DFT results

InP, antisite P on the In sublattice paired with a vacant In site (P(In)–Va(In)), charge state -1; r2SCAN; P Bader charge (one atom, 4.1 Å from the defect center) -0.68 e; P Bader charge (one atom, 4.2 Å from the defect center) -0.58 e; q_Bader(In) averaged over 4 atoms 5.4 Å from the defect center 0.79 e; In Bader charge (one atom, 6.1 Å from the defect center) 0.80 e
zircon-type HfSiO4, La substitutional on Hf paired with a P substitutional on Si (La(Hf)–P(Si)), charge 0, atom: P with 4 O at 1.53 to 1.55 Å, part of the defect; r2SCAN; ground-state q_Bader(P) 3.76 e
GaP, S substitutional on P paired with a vacant Ga site (S(P)–Va(Ga)), charge state -2; r2SCAN; q_Bader(P) averaged over 3 atoms 2.8 Å from the defect center -0.68 e; q_Bader(Ga) averaged over 3 atoms 3.0 Å from the defect center 0.88 e; q_Bader(Ga) averaged over 6 atoms 4.0 Å from the defect center 0.77 e; q_Bader(Ga) averaged over 3 atoms 4.8 Å from the defect center 0.78 e